First-principles data

We ran DD-PBE0 on HSE06 geometries on a Ge_Y-V_Y pair in cubic yttria (charge -1, spin 1/2, on the Y site with 6 O at a mean 2.28 Å and the Y site with 6 O at a mean 2.28 Å, about C1 symmetry, nucleus: O with 2 Y at 2.21 to 2.22 Å, with the most spin) (remark: this charge is never the stable one) and found that its a_iso(¹⁷O) is -38.0 MHz, its uniaxial hyperfine constant b of the oxygen-17 nucleus (A∥ = a + 2b) is -129 MHz, its ¹⁷O NQCC is -16.3 MHz and its Voronoi spin population of the atom is 0.906 electrons. When a Hf_Al-V_N pair in 2H-aluminum nitride (overall spin moment 2 μB when the defect charge is 0, 1 μB when it is -1) is calculated with DD-r²SCAN (remark: such values missed their lab check), the energy released on relaxing charge state 0 from the equilibrium geometry of charge state -1 to its own is 0.72 eV, the Huang–Rhys factor in charge state 0, starting from the geometry of charge state -1 is 12, the effective mode energy in charge state 0, one-dimensional 0/-1 configuration coordinate is 52 meV, the energy released on relaxing charge state -1 from the equilibrium geometry of charge state 0 to its own is 0.71 eV, the Huang–Rhys factor in charge state -1, starting from the geometry of charge state 0 is 11 and the effective mode energy in charge state -1, one-dimensional 0/-1 configuration coordinate is 53 meV. When one He atom in boron-doped amorphous silica (4 B per 15 Si, Si30B8O72 supercell) (guest stationary in the most stable position of one cell, its centre 3.28 Å from the nearest atom of the empty glass, nearest guest–host pair He–O at 3.28 Å) is calculated with r²SCAN+rVV10 (remark: the glass is a bond-switching model), the net atomic charge on He (Bader) is 0.00 e, the maximum atomic displacement of the glass is 0.02 Å and the glass strain energy is 0.00 eV. We ran CCSD(T)//ωB97X-D3(BJ) on the gas-phase dissociative ionization e⁻ + BMe2(OPh) → BMe2 + OPh⁺ + 2 e⁻ (remark: not checked against measurements) and found that its 0 K thermochemical limit for the reaction is 13.67 eV. We ran r²SCAN on AlSb:Te (F-43m, N_Te = 2.7×10²⁰ cm⁻³, 1.56% of Sb sites) (periodic dopants (q = 0), undoped r2SCAN+rVV10 cell) (remark: not checked against measurements) and found that its (E_F − E_CBM)_SOC − (E_F − E_CBM)_noSOC for the rigid-band pristine host with the same number of electrons is -0.001 eV. When antipolar orthorhombic (Pbca) HfO2 with uncompensated vacancies on 3.12% of the O sites (clamped to the polar phase's (001) plane at -2% biaxial strain, in its own lowest orientation, Hf32O62 cell) is calculated with PBEsol (remark: not checked against measurements), the energy difference from the polar Pca2_1 film, E − E_film(Pca2_1) is -43.1 meV per formula unit. We ran HSE06 on r²SCAN geometries on an O atom (bonded to 1 In, 1 Ga and 1 Zn; to 2 In, 1 Ga and 1 Zn without the defect; 3.54 Å from the defect) at an O vacancy with one H 2.8 Å away (charge -1; as H on metal; the missing O was bonded to 3 In; the metals nearest to the vacant site are In at 1.9 Å, In at 2.0 Å, In at 2.5 Å, In at 3.1 Å and In at 3.2 Å) in amorphous In-Ga-Zn oxide (In:Ga:Zn = 4:2:3) (remark: such values missed their lab check; a learned potential made the glass; metals trap two of the electrons, and in HSE06 such forms are almost never as stable as charge +1) and found that its NQCC C_Q for ¹⁷O is 3.04 MHz. We ran rev-vdW-DF2 on Rh(acac)(CO)2 on the Rh(211) surface with a preadsorbed B coverage of 11.2 nm⁻² (1.78 nm² cell, acac: acetylacetonate) (remark: the surface itself rearranges) and found that its shortest Rh–B bond length between adsorbate and surface is 2.05 Å, its shortest bond from adsorbate Rh to surface Rh is 2.68 Å, its shortest C–Rh bond length between adsorbate and surface is 1.94 Å, its length of the longest C-C bond within the adsorbed species is 1.50 Å, its Rh–O bond length in the adsorbate is 2.08 Å and its maximum C–O bond distance in the adsorbate is 1.28 Å. When the ligand transfer O* + WOF4 → O-WOF3* + F*, which hands F to a top Mo atom (originally bonded to 6 O) on MoO3(010) (α phase, bare surface) (1.29 nm² slab cell) is calculated with transition-state theory on RPBE//r²SCAN+rVV10 (remark: not checked against measurements; a higher saddle may lie on the way; a lower path may exist; the slab may be too thin), the log10 of the reaction rate per free site (s⁻¹) from the gas at 1 Torr and 150 °C is -21.8, the log10 of the reaction rate per free site (s⁻¹) from the gas at 1 Torr and 250 °C is -17.6 and the log10 of the reaction rate per free site (s⁻¹) from the gas at 1 Torr and 350 °C is -14.8. We ran harmonic transition-state theory on RPBE//rev-vdW-DF2 on the reaction Ni(CH2CHCH2)(Cp)* → Ni(Cp)* + CH2CHCH2* on Ni-terminated δ-Ni2Si(100) (axes b < a < c) precovered with 2.9 N(CH3)2 per nm² (slab cell with a surface area of 1.05 nm²) (remark: the surface itself rearranges; the layer rearranges into a higher form than its reference, and a lower one may exist; may be too fast, as any rise to the separated fragments isn't counted) and found that its log₁₀ of the reaction probability per gas-surface collision at 300 °C, without blocking by the layer is -26.4. We ran RPBE on r²SCAN+rVV10 geometries on a shorted capacitor of polar (Pca21) Hf0.5Zr0.5O2 (001) between O-ended RuO2(100) electrodes (8 cation planes thick, ordered alloy, rutile RuO2 strained to fit the film, abrupt single-domain model, polarization counted from cubic fluorite, with 1/2 H added for each outermost cation at its top interface) (remark: not checked against measurements; an electrode reconstructed; an energy is sensitive to spin) and found that its energy per unit area for upward polarization relative to downward is 0.27 J m⁻². We ran ωB97M-V//ωB97X-D3(BJ) on the oxidative addition reaction Co(CO)3 + CH3OH → CoH(CH3O)(CO)3 in the gas phase (remark: this method missed its lab check on transition metals' reaction enthalpies; the path may end in a higher isomer of the product) and found that its H(products) − H(reactants) at 298 K is 28.6 kJ mol⁻¹, its ΔG_rxn (100 °C, 1 bar) is 83.6 kJ mol⁻¹, its ΔG_rxn (200 °C, 1 bar) is 98.8 kJ mol⁻¹, its ΔG_rxn (300 °C, 1 bar) is 113.9 kJ mol⁻¹ and its ΔG_rxn (400 °C, 1 bar) is 128.7 kJ mol⁻¹. We ran HSE06 + one-dimensional multiphonon theory on a Ru_Si center in 3C-silicon carbide (overall spin moment 1 μB when the defect charge is +1, 0 μB when it is 0) (remark: other routes probably dominate; such values missed their lab check badly, and real capture can be far faster) and found that its hole capture cross section by direct multiphonon emission at 300 K for the defect in charge state 0 is 3.1e-23 cm², its hole capture cross section by direct multiphonon emission at 150 K for the defect in charge state 0 is 3.8e-23 cm², its hole capture cross section by direct multiphonon emission at 450 K for the defect in charge state 0 is 3.4e-23 cm², its hole capture coefficient C_p at 300 K by direct multiphonon capture, initial charge state 0 is 2.7e-16 cm³/s and its local Arrhenius activation energy of the cross-section for capturing a hole at charge 0, near 300 K is 0.00 eV. We ran LDA on r²SCAN+rVV10 geometries on Mg_Ti at the 180° (100) domain wall in tetragonal BaTiO3 (SrTiO3-clamped a and b axes, net charge -2 on the defect, crystal coordinates (0.5, 0.5, 0.5) in the non-polar parent cell, defect density on the wall 1 per 65 Å², wall moving as a whole flat front) (remark: not checked against measurements; the defect partly reverses its neighbours; uncorrected for its images' field, which can attract the wall; may not be converged with the cell's length) and found that its activation energy for the domain wall to step through the defect (easier direction) is 0.148 eV, its migration barrier for the domain-wall step through the defect, harder direction is 0.148 eV, its overall DW propagation barrier across the defect site (easier direction) is 0.414 eV and its overall energy barrier for the domain wall to pass the defect, harder direction is 0.415 eV. When the gas-phase abstraction Ga(C2H5)3 + CF3 → Ga(C2H4)(C2H5)2 + CHF3 is calculated with r²SCAN-D4//ωB97X-D3(BJ) (remark: the same calculation in ωB97M-V missed its lab check on activation energies), the enthalpy barrier at 298 K with respect to the free reactants on the doublet potential energy surface is 1.5 kJ mol⁻¹. When Na on Ca's site next to interstitial H in CaF2 (Fm-3m) (charge 0, atom: Ca with 8 F at 2.24 to 2.48 Å and 1 H at 2.31 Å, 2.3 Å from the defect) is calculated with HSE06 ΔSCF on r²SCAN geometries (remark: such values missed their lab check, which had only other elements), the Ca 2p binding energy shift with respect to the pristine bulk is 0.25 eV. We ran PBEsol on random substitution of tantalum by gallium in tantalum metal (Im-3m, no. 229) (c = 12.0/100 per lattice site) and found that its density is 16.1 g/cc and its volumetric strain with respect to the ideal crystal with an equal number of sites (error bar of at least 0.5 percentage points) is -1.6 %. We ran PW6B95-D3(BJ)//ωB97X-D3(BJ) on the gas-phase protolysis MoCl4F + HF → MoCl3F2 + HCl (remark: the same calculation in ωB97M-V missed its lab check on transition metals' reaction enthalpies) and found that its H(products) − H(reactants) at 298 K is -3.7 kJ mol⁻¹. When anatase TiO2 with 1 Ga for Ti and 1 interstitial H in 16 formula units (lowest arrangement found, stress-free, space group P1, the ideal anatase cell's axes a ≤ b) is calculated with LDA (remark: the same calculation in r2SCAN+rVV10 missed its lab check), the soft-mode fraction of the ionic dielectric constant along c is 0.48. When the reaction GeH3CH3(g) → GeH2CH3* + H* (dissociative adsorption; GeH2CH3 goes to the Si rest atom and H to the Si adatom) at an adatom and the nearest rest atom (bare Si and bare Si) on clean Si(111)-(2×2) adatom reconstruction (in-plane supercell area 1.54 nm²) is calculated with rev-vdW-DF2//r²SCAN+rVV10 (remark: r2SCAN+rVV10 missed its lab check on barriers), the surface reaction barrier from the adsorbed reactant, E_act is 0.75 eV, the transition state energy with respect to the isolated reactants is 0.40 eV, the barrier for the reverse reaction is 2.31 eV and the overall activation energy, largest rise from any state to a later one is 0.75 eV. We ran optB88-vdW//rev-vdW-DF2 on CH2 adsorbed on Ru(0001) precovered with 2.9 tmm per nm² (1.02 nm² cell, tmm: trimethylenemethane) (remark: the same calculation in rev-vdW-DF2 missed its lab check on clean surfaces) and found that its reaction energy of formation from gaseous CH4 and gaseous H2 is 0.94 eV and its adsorption energy difference from the bare surface (positive if weaker) is 0.44 eV. We ran transition-state theory on rev-vdW-DF2//r²SCAN+rVV10 on the etch step *AsH2 + *AsH → *As + AsH3(g) (AsH3 forming from AsH2 and a neighbouring AsH; once the site has reacted with 3 HCl) on bare GaAs(110) (1.35 nm² cell) (remark: not checked against measurements; the initial surface may have a lower form; the products lie above the transition state) and found that its lg(k/s⁻¹) for surmounting the energy barrier at 25 °C is -8.8, its lg(k/s⁻¹) for surmounting the energy barrier at 250 °C is 1.0 and its lg(k/s⁻¹) for surmounting the energy barrier at 600 °C is 6.2. When the second transition state in the aqueous cleavage of the Si-O bond of SiF3-OGa(OH)2(H2O) (a cluster model of a silicate of Ga) by HF (3 further explicit waters, etchant at 1 mol/L, associative path; at this point: H transfer) is calculated with ωB97M-V/SMD//B3LYP-D4, the Wiberg bond index of the Si–O bond to the leaving group is 0.65, the IAO net charge q(Si) of the central atom is 2.06 e and the IAO-derived partial atomic charge on the O being displaced is -0.91 e. We ran PBEsol ΔSCF on r²SCAN+rVV10 geometries on an N atom (bonded to 2 C and Zr; one of 2 alike) of intact adsorbed Zr(NMe2)4 on bare NiSi(010), in the setting Pnma, whose b is the shortest axis (coverage 0.44 per nm²) (remark: its lab check passed, but had no case like this; the thin slab distorts; the surface is metastable, as it has a lower form; partly dissociated, with a bond stretched by over 18%) and found that its E_B(N 1s) (E_F = 0, calibrated to one experimental line) is 398.16 eV. We ran HSE06 on an O vacancy near the interface of HfO2 on GaAs(110) (4.2 Å into the amorphous HfO2 from interface 1, the upper (110) face of GaAs against HfO2, at a site bonded to 4 Hf) (remark: one site in one model; this method missed its lab check) and found that its 177Hf isotropic hyperfine interaction at the main spin-bearing atom, charge state +1 is 328.2 MHz. We ran r²SCAN+rVV10 on rescaled rev-vdW-DF2 geometries on interstitial F in the Pd(111) subsurface (weakest-bound of 6 F_ads per cell (10.1 nm⁻²) taken to its lowest-energy site with depth between 2.15 and 4.3 Å, the rest remaining F_ads) (remark: the same calculation in rev-vdW-DF2 missed its lab check on pure metals; metastable, as a structure with a displaced host atom lies over 1 eV lower; reference state: metastable, as a structure with a displaced host atom lies lower) and found that its E_rel with respect to F_ads is 2.24 eV. We ran r²SCAN+rVV10 on the etch step *OH + *OH → *O + H2O(g) (H2O forming from OH and a neighbouring OH; once the site has reacted with 2 HBr) on bare hexagonal La2O3(0001) (1.20 nm² cell) (remark: not checked against measurements; includes a rearrangement after desorption; the product is barely a minimum) and found that its desorption energy E_des of the volatile product is 0.49 eV. We ran r²SCAN on a Ga atom (bonded to 4 O; to 5 O without the defect; 3.01 Å from the defect) at interstitial H (charge -1; as H on metal; nearest metals Ga at 1.9 Å, In at 1.9 Å, Ga at 3.0 Å, Ga at 3.2 Å and Ga at 3.3 Å) in amorphous In-Ga-Zn oxide (In:Ga:Zn = 2:3:1) (remark: not checked against measurements; a learned potential made the glass; usually not the lowest form at this charge; without the cell's charged background, about 0.2 eV higher per unit of positive charge; with the core hole its sign may differ) and found that its initial-state gallium 1s core-electron binding energy minus its mean value in the film without defects is 0.26 eV and its initial-state Ga 1s core-level binding energy shift relative to the same atom in the defect-free structure is -0.03 eV. When SiH3SiH2SiH2 on CH3O-covered, Si-terminated TaSi2(10-12) (CH3O coverage 7.9 nm⁻²) (slab cell with a surface area of 1.53 nm²) is calculated with r²SCAN+rVV10//rev-vdW-DF2 (remark: the same calculation in rev-vdW-DF2 missed its lab check on clean surfaces; the surface itself rearranges; the layer rearranges into a lower form than its reference; an adsorbed state may be short-lived; the layer has a lower arrangement that the search missed; the search may have missed a lower arrangement of the layer; may include a further rebuilding of the surface), the adsorption energy difference from the bare surface (positive if weaker) is 1.53 eV. We ran r²SCAN+rVV10//rev-vdW-DF2 on the loss of one H atom from adsorbed CH3OH to the Mo(321) surface, leaving CH2OH* and H*, at a C6H6 precoverage of 1.2 per nm² (slab cell with a surface area of 1.67 nm²) (remark: the same calculation in rev-vdW-DF2 missed its lab check on clean surfaces' barriers; any barrier to entering the layer is left out) and found that its saddle-point energy with respect to the gaseous reactant is -0.44 eV. When a surface Co atom (bonded to H and 9 Co, and to Si of the adsorbate; 0.1 Å above the adsorbate-free surface's top heavy atom; one of 3 alike) beside the adsorbed product of the step SiH2* → SiH* + H* (earlier: SiH4 dissociates at its bond to H, then the fragment gives H to the face) on Co(0001) (clean surface) (at a coverage of 1.19/nm²) is calculated with RPBE ΔSCF on r²SCAN+rVV10 geometries (remark: its lab check passed, but had no case like this; the product may have lower forms; about the mean of a spin-split line), the Co 2p3/2 binding energy shift relative to the substrate peak is -0.04 eV. We ran r²SCAN on a La_Al-Mg_Al pair in alpha-aluminum oxide (R-3c, no. 167) (charge -1, atom: Mg with 6 O at 1.91 to 2.14 Å, part of the defect) and found that its ground-state q_Bader(Mg) is 1.66 e.